crystal & space group & system & functional & density of states within about 0.4 eV of the Fermi level [states/eV per atom] \\
\hline
hexagonal ZrO & P-62m & Li substituting for Zr (3-fold site), 1 in 18 & r²SCAN+rVV10 & 0.237 \\